Computed values

Calculations on one Nb atom on suspended graphene with a V2 defect whose 4 dangling-bond atoms are exchanged alternately for N and O with r2SCAN+rVV10 (remark: this method missed its lab check) yield an E_sheet + E_free atom − E_sheet+atom at the most stable site of 6.51 eV, an E_TS − E_free atom for penetration through the sheet of -3.63 eV, a ΔE at the most stable site vs. bulk Nb of 0.25 eV, an energy relative to bulk Nb at the transition state for passing through of 3.13 eV, a relative energy of the deepest site (zero: adatom on pristine sheet) of -5.27 eV and an energy relative to an adatom on the pristine sheet at the transition state for passing through of -2.39 eV.
Calculations on the interstitial-substitutional H-O pair, with O replacing Ni and displaced from the ideal lattice site, in nickel monosilicide (Pnma) (MnP structure type, 96 lattice sites, pair separation 2.68 Å, no common host nearest neighbours, H with 3 Ni and 1 Si nearest neighbours, O with 3 Si nearest neighbours) with PBEsol on rescaled r2SCAN geometries (remark: not checked against measurements; may include binding to the vacancy beside O) yield a binding energy (positive for attraction) of 0.031 eV.
With RPBE on rescaled r2SCAN geometries, we obtain for Ti on one Ru site paired with Cl displaced from the center of a second, vacant Ru site in ruthenium metal (P63/mmc) (96-site supercell, pair separation 3.50 Å, lattice-site separation 3.79 Å, 2 common host neighbors, Cl coordinated by 3 Ru) (remark: the same calculation in r2SCAN missed its lab check on indium's pairs in Cu and Ag; may include binding to the vacancy beside Cl) a binding energy (positive for attraction) of -0.048 eV.
With RPBE on rescaled r2SCAN geometries, we obtain for the substitutional-interstitial Si-O pair (Si on the Al site) in ruthenium monoaluminide (Pm-3m) (CsCl prototype, 108-site cell, d = 1.74 Å, non-overlapping host neighbour shells, O neighbours: 1 Al + 4 Ru) (remark: not checked against measurements) a binding energy (positive for attraction) of -0.317 eV.
With PBEsol on rescaled r2SCAN geometries, we obtain for interstitial O paired with V substituting for Cu in copper (Fm-3m) (supercell of 108 sites, pair distance 1.80 Å, 4 shared host neighbours, O with 5 neighbouring Cu) (remark: not checked against measurements) a binding energy (positive for attraction) of 1.163 eV.
Calculations on the Al-B pair (Al on Mo's site and interstitial B) in Mo (Im-3m) (108-site supercell, 1.96 Å apart, sharing 4 host neighbours, B beside 5 Mo) with DFT-r2SCAN (remark: not checked against measurements; too high if a lone guest has a lower form; the interaction reaches far, so further shells and periodic images may matter) yield a binding energy (positive for attraction) of 0.354 eV.
With RPBE on r2SCAN+rVV10 geometries, we obtain for a lone indium (In) atom on free-standing monolayer h-BN with an isolated B vacancy, lattice stretched 6% in both in-plane directions (remark: the same calculation in r2SCAN+rVV10 missed its lab check) an E_sheet + E_free atom − E_sheet+atom at the most stable site of 5.84 eV, an E_TS − E_free atom for penetration through the sheet of -5.82 eV, a relative energy of the deepest site (zero: adatom on pristine sheet) of -5.91 eV and an energy relative to an adatom on the pristine sheet at the transition state for passing through of -5.89 eV.
Calculations on the F-O pair (F off-centre on a vacant Rh site and interstitial O) in Rh (Fm-3m) (108-site supercell, 2.81 Å apart, sharing no host neighbours, F beside 3 Rh, O beside 4 Rh) with DFT-r2SCAN (remark: not checked against measurements; may include binding to the vacancy beside F; the interaction reaches far, so further shells and periodic images may matter) yield a binding energy (positive for attraction) of 0.355 eV.